Crystal & Space group & System & lab value & Theory & Result \\
\hline
ordered Cs$_{0.5}$K$_{0.5}$ClO$_{4}$ & No. 166 & - & - & r2SCAN's bands fitted to HSE06's (with spin-orbit coupling) & band gap of the bands used, in HSE06 with spin-orbit coupling 7.87 eV \\
calcium palladium phosphide (CaPd$_{2}$P$_{2}$) & No. 139 & - & - & r2SCAN & magnetic moment 0.00 μB/atom \\
Cs$_{5}$Bi$_{2}$ intermetallic & No. 72 & - & - & r2SCAN & ratio of the second-greatest to the greatest of the three principal plasma energies 0.72; share of sunlight that a flat surface absorbs 76 %; transmittance of daylight through a film 10 nm thick 53 %; plasmonic quality −ε1/ε2 at 633 nm 0.00; reflectance at 633 nm 25 %; contrast of the reflectance between polarisations at 633 nm 6 points \\
lanthanum silver antimonide (LaAgSb$_{2}$) & No. 129 & (101) face & - & r2SCAN & work function 4.45 eV \\
Y$_{2}$Cu$_{2}$In intermetallic & No. 127 & - & - & r2SCAN & magnetic moment 0.00 μB/atom \\
pyrochlore Lu$_{2}$Sn$_{2}$O$_{7}$ & - & - & - & Boltzmann equation in r2SCAN & share of the lattice thermal conductivity that is tunnelling between modes at 300 K by the Boltzmann equation in r2SCAN 24.00 %; ratio of the best direction's lattice thermal conductivity to the worst's at 300 K by the Boltzmann equation in r2SCAN 1.00; lattice thermal conductivity in its worst direction at 300 K by the Boltzmann equation in r2SCAN 2.43 W/(m K); mean width of the phonons, as a share of their frequency, in r2SCAN at 300 K 5.3 %; mean lattice thermal conductivity in r2SCAN at 300 K 2.43 W/(m K) \\
zirconium molybdenum germanide (ZrMoGe) & No. 62 & - & - & r2SCAN, from the Fermi surface & mean plasma frequency 2.98 eV \\
AgPb$_{4}$ intermetallic & No. 68 & - & - & r2SCAN & formation energy 0.05 eV/atom \\
orthorhombic CaZrO3 & Pnma & - & thermal conductivity 4.6 W/(m K) (commercial dielectric ceramic grade) & r2SCAN & lattice thermal conductivity along a at 300 K by the Boltzmann equation in r2SCAN 3.97 W/(m K); lattice thermal conductivity along b at 300 K by the Boltzmann equation in r2SCAN 4.52 W/(m K); lattice thermal conductivity along c at 300 K by the Boltzmann equation in r2SCAN 4.45 W/(m K); free path beyond which half of the heat is carried at 300 K by the Boltzmann equation in r2SCAN 24.1 nm; mean lattice thermal conductivity with one isotope of each element at 300 K by the Boltzmann equation in r2SCAN 4.35 W/(m K); share of the heat-carrying phonons' scattering that is by four-phonon collisions at 300 K by the Boltzmann equation in r2SCAN 15.5 % \\
magnesium cadmium telluride (Mg$_{2}$CdTe$_{3}$) & No. 9 & - & - & Boltzmann equation in r2SCAN+rVV10 & ratio of the best direction's lattice thermal conductivity to the worst's at 300 K by the Boltzmann equation in r2SCAN 1.11; lattice thermal conductivity in its worst direction at 300 K by the Boltzmann equation in r2SCAN 4.32 W/(m K); mean width of the phonons, as a share of their frequency, at 300 K by the Boltzmann equation in r2SCAN 1.21 %; mean lattice thermal conductivity in r2SCAN with dispersion forces at 300 K 4.5 W/(m K) \\
ZnAlPS & No. 31 & - & - & r2SCAN & bulk modulus 82 GPa \\
barium niobium oxide (Ba$_{4}$Nb$_{2}$O$_{9}$) & No. 176 & (10$\bar{1}$4) face & - & r2SCAN & surface energy 0.70 J/m2 \\